First-principles data

the gas-phase ligand exchange ScCp2Cl + AlCl3 → ScCpCl2 + AlCpCl2
functional: PBE0-D3(BJ)//ωB97X-D3(BJ)
remark: not checked against measurements
H(products) − H(reactants) at 298 K: 45.0 kJ/mol